{"formula": "Ti3Bi2O9", "sg": "Ima2", "xc": "r2SCAN+rVV10", "E_form [eV atom⁻¹]": -2.65}
{"formula": "BeMnV5Si", "sg": "Pmm2", "xc": "r²SCAN", "maximum local moment m_max [Bohr magnetons]": 2.15, "net magnetization [T]": 0.00, "absolute DOS spin polarization at E_F [%]": 0.00}